Ba2 Co1 H6 O6 (P2_1/c); DFT (PBE); minimum distance from Co to its nearest neighbors 2.016 Å; longest Co bond length in the first coordination shell 2.127 Å
Co1 Ni1 Pt2 (P3m1); DFT (r2SCAN); volume 13 Å³/atom